With r²SCAN, we obtain for an extra Sb atom in amorphous fluorosilicate glass (SiOF) with 7% F (charge state 0, averaged over the lowest-energy site in each cell) (remark: not checked against measurements; the glass is a bond-switching model) a solution energy relative to bulk Sb of 2.67 eV and a dissolution energy with respect to a free Sb atom of 0.13 eV.
With r2SCAN+rVV10, we obtain for one H2O molecule in PSG with a cation fraction P/(P + Si) of 1/9 (model Si₃₂P₄O₇₄) (guest in the most stable position of one cell, its centre 2.16 Å from the nearest atom of the empty glass, nearest guest–host pair H–O at 1.70 Å) (remark: not checked against measurements; the glass is a bond-switching model) a solution energy E_sol (gas-phase reference, negative = bound) of -0.60 eV and a zero-point energy correction to the solution energy of 0.15 eV.
Calculations on one H2 molecule in H-free amorphous silicon oxycarbide with 9 at.% C (Si₄₂C₁₀O₆₄ model) (at one cell's lowest site, centred 3 Å from the nearest atom of the undisturbed glass, closest contacts H to O 2.71 Å and H to O 2.94 Å) with PBE0-D3(BJ) on r2SCAN+rVV10 geometries (remark: not checked against measurements; the glass is a bond-switching model) yield a solution energy E_sol (gas-phase reference, negative = bound) of -0.15 eV.
With DD-PBE0 on r2SCAN geometries, we obtain for interstitial Cu in borosilicate glass at 4 B : 15 Si (charge state 0, averaged over the lowest-energy site in each cell) (remark: not checked against measurements; the glass is a bond-switching model) a dissolution energy with respect to a free Cu atom of 0.27 eV.
Calculations on one He atom in organosilicate glass (SiCOH) with CH2 as a quarter of its bridges (modelled as Si32C16O48H32) (at one cell's lowest site, centred 2.35 Å from the nearest atom of the undisturbed glass, closest contact He to H 2.42 Å) with r2SCAN+rVV10 (remark: not checked against measurements; the glass is a bond-switching model) yield a solution energy E_sol (gas-phase reference, negative = bound) of -0.03 eV and a zero-point energy correction to the solution energy of 0.02 eV.
With r2SCAN+rVV10 on rescaled r2SCAN geometries, we obtain for the B–vacancy complex in iridium (space group Fm3̄m) (B coordinated by 5 Ir, vacancy formation energy included, relative to α-rhombohedral boron) (remark: not checked against measurements) an energy of solution ΔE_sol (ZPE not included) of 1.60 eV.
Calculations on amorphous SiO₂ with one OH group to six Si, containing one interstitial Mg atom (charge state +2, EF at midgap, averaged over the lowest-energy site of each cell) with DD-PBE0 on r2SCAN geometries (remark: not checked against measurements; the glass is a bond-switching model) yield a dissolution energy with respect to a free Mg atom of -3.92 eV.
Calculations on one HF molecule in OSG network (SiCOH) of composition Si₂₂C₂₂O₃₃H₆₆ with as many CH3 groups as silicon atoms (at one cell's lowest site, centred 2.32 Å from the nearest atom of the undisturbed glass, closest contacts H to O 1.62 Å and F to H 2.47 Å) with rev-vdW-DF2 on r2SCAN+rVV10 geometries (remark: not checked against measurements; the glass is a bond-switching model) yield a solution energy E_sol (gas-phase reference, negative = bound) of -0.53 eV.
With PBEsol on r2SCAN geometries, we obtain for a single Sn impurity atom in glassy SiOₓ with x = 1.5 (charge state +2, EF at midgap, averaged over the lowest-energy site of each cell) (remark: not checked against measurements; the glass is a bond-switching model) a solution energy relative to bulk Sn of 4.01 eV and a dissolution energy with respect to a free Sn atom of 0.44 eV.
With PBEsol on r2SCAN geometries, we obtain for Si at the Al position in ruthenium aluminide (space group Pm3̄m) (remark: not checked against measurements) a heat of solution of silicon (references: bulk Si and bulk Al) of -0.63 eV.
With RPBE on r2SCAN geometries, we obtain for Co at the N position in zirconium mononitride (space group Fm3̄m) (remark: not checked against measurements) a defect formation energy of dissolved Co, chemical potentials set by bulk Co and N₂ of 4.47 eV.
With r2SCAN on r2SCAN+rVV10 geometries, we obtain for one HCl molecule in compacted SiO₂ glass (guest in the most stable position of one cell, its centre 2.38 Å from the nearest atom of the empty glass, nearest guest–host pair H–O at 1.89 Å) (remark: not checked against measurements; the glass is a bond-switching model; for the intact gas, which may also react with the glass) a solution energy E_sol (gas-phase reference, negative = bound) of 0.57 eV.
Calculations on one He atom in a-Si₃N₄ (guest in the most stable position of one cell, its centre 2.7 Å from the nearest atom of the empty glass, nearest guest–host pair He–N at 2.72 Å) with r2SCAN on r2SCAN+rVV10 geometries (remark: not checked against measurements; a learned potential made the glass) yield a solution energy E_sol (gas-phase reference, negative = bound) of 0.14 eV.
With optB86b-vdW on r2SCAN geometries, we obtain for Si on Al's site in NiAl (space group Pm-3m) (rich limits set by the pure elements or spontaneous vacancies, ignoring other compounds) (remark: not checked against measurements) an E_sol(Si), Ni-rich, μ_Si = E_bulk(Si) of -0.94 eV and an E_sol(Si), Al-rich, μ_Si = E_bulk(Si) of 0.13 eV.
With r2SCAN on r2SCAN+rVV10 geometries, we obtain for one NH3 molecule in Si₂₇C₁₈O₄₅H₅₄ supercell representing low-k OSG (SiCOH) with 2 terminal methyls per 3 Si (guest in the most stable position of one cell, its centre 3.16 Å from the nearest atom of the empty glass, nearest guest–host pair H–O at 2.34 Å) (remark: not checked against measurements; the glass is a bond-switching model) a solution energy E_sol (gas-phase reference, negative = bound) of -0.25 eV.
Calculations on one O atom captured by the B monovacancy in titanium diboride (space group P6/mmm) (O with 1 neighboring B, incl. vacancy formation, μ_O from H₂O with H₂ released, μ_B from pure B) with r2SCAN+rVV10 on rescaled r2SCAN geometries (remark: not checked against measurements) yield an energy of solution ΔE_sol (ZPE not included) of 4.87 eV and an E_sol incl. r2SCAN ZPE of 4.66 eV.